First-principles data

## monoclinic ZnGaInO₄ (space group P2/m, No. 10), (V_Zn–Mg_Zn) defect complex, Ga and Zn ordered in rows, charge -1, spin 1/2, about C1 symmetry, nucleus: Zn with 4 O at 1.97 to 1.99 Å, 1.99 Å from the atom with the most spin
hybrid DFT (HSE06) results
remark: this charge is never the stable one; the isotropic part lacks core polarization
⁶⁷Zn HFC tensor eigenvalue of least magnitude: -14.3 MHz
⁶⁷Zn principal hyperfine coupling constant (intermediate in magnitude): -14.7 MHz
largest-magnitude principal value of the ⁶⁷Zn hyperfine tensor: -17.9 MHz

## amorphous Al2O3 with 7.2 OH per nm², reaction [C5H5N]* + MoO2Cl2 → [C5H5N]·MoO2Cl2 at a full inhibitor layer of pyridine (bound by pyridine → pyridine*; 0.9 per nm²), 1.11 nm² cell, gas at 10 Pa
transition-state theory on r2SCAN+rVV10 results
remark: not checked against measurements; one patch of a glass that a learned potential made; the slab has a lower form; with estimated vibrations
log10 of the site-normalized net reaction rate in s⁻¹ at 250 °C, with competing channels neglected: -3.8
log10 of the site-normalized net reaction rate in s⁻¹ at 400 °C, with competing channels neglected: -1.0
log10 of the site-normalized net reaction rate in s⁻¹ at 550 °C, with competing channels neglected: -0.7

## Gd,Si-codoped m-ZrO₂ (P21/c), 6.25% Gd and 3.12% Si per cation site, compensating V_O on 1.56% of O sites, stress-free, one quasi-random Zr29Gd2SiO63 cell
r2SCAN+rVV10 results
remark: not checked against measurements
energy relative to the polar orthorhombic Pca2_1 phase: -18.5 meV per formula unit

## AsH₃ adsorbed at the bare (101) facet of anatase-phase TiO₂, coverage 0.86 per nm², intact
r2SCAN+rVV10 results
Bader charge on the adsorbate (net, positive for electron loss): 0.10 e
vacuum energy level shift on adsorption: -0.50 eV

## methylated amorphous SiO2 (a model of SiOCH), with 2.8 Si-CH3 and 1.4 OH per nm², reaction O-H* + TaCl5 → O-TaCl4* + HCl, 1.45 nm² cell
r2SCAN+rVV10 results
remark: not checked against measurements; one patch of a glass that a learned potential made; the slab may have a lower form
final-state energy with products adsorbed, relative to reactants at infinite separation: -0.60 eV
overall reaction energy, separated reactants to separated products: -0.38 eV
energy required to desorb the gaseous product: 0.22 eV

## a-Si₃N₄ with 4.3 NH₂/nm² and 4.3 NH/nm², reaction [C6H4N3]* + MoO2Cl2 → Cl* + [C6H4N3]MoO2Cl at a full inhibitor layer of benzotriazole (bound by benzotriazole + NH2* → C6H4N3* + NH3; 3.4 per nm²), 1.16 nm² cell, gas at 10 Pa
transition-state theory on optB88-vdW//r2SCAN+rVV10 results
remark: not checked against measurements; an unconfirmed saddle; its edge-sharing tetrahedra may be unusually reactive; one patch of a glass that a learned potential made; the slab has a lower form; with estimated vibrations
activation energy for reaction out of the adsorbed state from the Arrhenius equation at 400 °C: 1.53 eV
log10 of the rate constant from the adsorbed state in s⁻¹ at 400 °C: 1.8
log10(k_rev/s⁻¹) at 400 °C: 9.7
log10 of the reactive sticking probability at 400 °C: -9.4

## reaction Me-amd* + HI* → HMe-amd* + I* on Rh(111), HMe-amd: N,N'-dimethylacetamidine, Me-amd: N,N'-dimethylacetamidinate
rev-vdW-DF2 results
remark: this method missed its lab check
reaction barrier referenced to the separately adsorbed reactants: 0.20 eV

## Al(CH₃)₂Br(ads) → Al(CH₃)₂(ads) + Br(ads) on the Mo(111) surface
harmonic transition-state theory on r2SCAN+rVV10//rev-vdW-DF2 results
remark: the same calculation in rev-vdW-DF2 missed its lab check on barriers
log10 of the forward rate constant in s⁻¹ at 200 °C: 9.8
log10 of the forward rate constant in s⁻¹ at 300 °C: 10.3
log10 of the forward rate constant in s⁻¹ at 400 °C: 10.6
log10 of the reverse rate coefficient in s⁻¹ per surface site at 300 °C, for unit coverages of the reacting species: 7.2
base-10 logarithm of the reactive sticking coefficient at 300 °C: 0.0

## monoclinic Ga₂O₃, (Hᵢ–Mg_Ga) defect complex, charge +1, spin 1/2, on the Ga site with 6 O at a mean 2.00 Å, about C1 symmetry, nucleus: O with 2 Ga at 1.92 to 2.11 Å and 1 Mg at 2.13 Å, with the most spin
DD-PBE0 on HSE06 geometries results
¹⁷O Fermi contact term: -54.1 MHz
anisotropic ¹⁷O hyperfine coupling constant b (A∥ = a + 2b): -131 MHz
¹⁷O quadrupolar coupling constant C_Q: -14.2 MHz
spin-up minus spin-down electron count in the atom's Voronoi cell: 0.888 electrons

## adsorbed H atom on the mixed Co–Si termination of CoSi(100) in the presence of preadsorbed O (7.7 atoms nm⁻²), 1.17 nm² cell
rev-vdW-DF2 results
remark: this method missed its lab check on clean surfaces; the surface itself rearranges; the layer rearranges into a lower form than its reference; an adsorbed state may be short-lived; the layer has a lower arrangement that the search missed
formation energy relative to H₂(g): -0.51 eV
change in E_ads with respect to the pristine surface (positive = less strongly bound): -0.29 eV

## V_O near the a-HfO₂/a-SiO₂ interface, 2.7 Å into the amorphous HfO2 from interface 1, total charge 0, reaction: the O vacancy + H2 → 2 H on its cations
RPBE results
remark: one path at one site in one model; not checked against measurements
E_TS − E_IS: 0.19 eV
barrier height for the reverse reaction: 2.42 eV
reaction energy (negative = exothermic): -2.24 eV

## reconstructed fluorinated wurtzite ZnO(101̄0) surface bearing F, after adsorption of 0.7 HF molecules per nm², reaction HF(g) → HF(surface, split or whole), 1.34 nm² cell
r2SCAN+rVV10 results
remark: not checked against measurements; a rebuilt layer, which a real surface needn't reach
average reaction energy from zero to this coverage: -1.58 eV

## AuBe (space group P213), r2SCAN structure
DFT (PBEsol) results
specific Sharvin conductance, (001) plane: 0.537 ×10¹⁵ S/m²
specific Sharvin conductance, (110) plane: 0.537 ×10¹⁵ S/m²
specific Sharvin conductance, (111) plane: 0.548 ×10¹⁵ S/m²

## H-covered InN(0001), reaction GaH(g) + H* → GaH2* (insertion in a surface bond) at a surface In atom, H on three top atoms in four, 1.30 nm² cell
transition-state theory on HSE06-D3(BJ)//r2SCAN+rVV10 results
remark: not checked against measurements
base-10 logarithm of the rate constant (s⁻¹) at 400 °C, with the adsorbed state as the initial state: 4.7
base-10 logarithm of the rate constant (s⁻¹) at 550 °C, with the adsorbed state as the initial state: 6.1
base-10 logarithm of the rate constant (s⁻¹) at 700 °C, with the adsorbed state as the initial state: 7.2

## pristine C54-TiSi₂(001), reaction MoCl5 → MoCl4* + Cl* at a full inhibitor layer of aniline (bound by aniline → C6H6N* + H*; 4.5 per nm²), less one molecule per cell,, 1.57 nm² cell
optB88-vdW//r2SCAN+rVV10 results
remark: not checked against measurements; its electronic state is in doubt; the inhibitors move aside, over an unknown barrier; the slab has a lower form
final-state energy with products adsorbed, relative to reactants at infinite separation: -2.30 eV

## a-HfO₂ functionalized with OH at 6.7 groups/nm², surface Hf atom (bonded to 6 O, and to N of the adsorbate; 1.4 Å below the adsorbate-free surface's top heavy atom) beside intact adsorbed Sn(NMe2)4, coverage 0.84 per nm²
PBEsol ΔSCF on r2SCAN+rVV10 geometries results
remark: its lab check passed, but had no case like this; one small patch, and a learned potential made the glass; at best metastable, as a reacted form is lower; a bond of the surface opens; less sure for a transition metal in a compound
Hf 4f7/2 CLS relative to the substrate component: 0.48 eV

## F on O's site in amorphous In-Ga oxide (In:Ga = 1:1), charge -1, as a fluoride ion, with two electrons trapped near it, with F bonded to Ga at 1.82 Å, Ga at 2.19 Å
DFT (r2SCAN) results
remark: a learned potential made the glass; the ion has left its site, so it's more like an interstitial near a neutral vacancy
harmonic frequency of the defect's highest localized mode with the host clamped: 509 1/cm
Bader charge on that F atom: -0.80 e

## gaseous B(OH2), name: aquaboron
PBE0-D3(BJ)//ωB97X-D3(BJ) results
remark: not checked against measurements; the neutral has a lower form
IP_vert: 6.70 eV
adiabatic ionization energy: 6.42 eV
adiabatic electron affinity (anion is a weakly bound complex of fragments): 5.48 eV

## ZnTe, point defect Hᵢ, in its lowest form at each charge
hybrid DFT (HSE06) results
remark: not checked against measurements
algebraically smallest eigenvalue of P_ij, the elastic dipole tensor, in the -1 charge state with E_F at the valence-band edge (positive if the crystal expands): 0.4 eV
middle eigenvalue of the elastic dipole tensor, charge state -1, E_F at the valence band maximum (positive for lattice expansion): 1.7 eV
P_max(q = -1, E_F = E_VBM), largest eigenvalue of the elastic dipole tensor (positive = expansion): 2.0 eV

## rhombohedral ScHCl (space group R3̄m, No. 166), r2SCAN structure
LAK results
remark: without dispersion, so weakly bound layers or chains may lie too far apart
⟨v_F⟩: 2.54 ×10⁵ m/s

## bare (110)-oriented tungsten surface, ordered monolayer of the sulfonic acid C4H10O3S (R-SO3H → RSO3* + ½ H2, R = butyl), 4.04 molecules per nm², 2 per cell
rev-vdW-DF2 results
remark: not checked against measurements
reaction energy per molecule relative to the uncoated surface and gas-phase molecules (negative = favorable): -2.70 eV
reaction energy per unit area relative to the uncoated surface and gas-phase molecules (negative = favorable): -10.9 eV/nm²
work function of the bare surface: 5.07 eV

## cubic AlNi (space group Pm3̄m, No. 221), vacancy-mediated migration of Zn, on Ni's site, paired with a vacancy of Ni
DFT (r2SCAN) results
remark: not checked against measurements; an upper bound; activation energies built on it missed their lab check
migration energy for three-dimensional diffusion: 2.87 eV
peak energy of the highest impurity–vacancy exchange step, measured from the most strongly bound impurity–vacancy pair: 1.45 eV

## unsupported 6-cation-layer Hf₀.₅Zr₀.₅O₂ (001) slab cleaved from the tetragonal P42/nmc phase, indexed on a 3.6 × 3.6 × 5.2 Å cell, Hf and Zr in alternate planes, with 4 H2O taken up on each face per 26 Å² cell
r2SCAN+rVV10 results
remark: not checked against measurements; the film left that phase as it relaxed, and what it became depends on the search; some molecules are loosely bound and turn easily; sensitive to the arrangement of H; the k-mesh can miss a band edge
ionisation energy (mean of both faces): 7.25 eV
E_ea averaged over the two sides: 2.59 eV
computed E_gap (counting any surface states): 4.67 eV

## cubic GaSb (space group F4̄3m, No. 216), Be on Ga's site at the intrinsic stacking fault on (111), charge -1
PBEsol on r2SCAN geometries results
remark: not checked against measurements
dopant segregation energy at the site closest to the fault plane, taken from the side of the polar fault with the lower dopant energy, negative values meaning segregation is favored: 0.047 eV
minimum segregation energy over sites near the planar fault, for the side of the polar fault on which the defect has the lower energy, negative if bound to the fault: 0.013 eV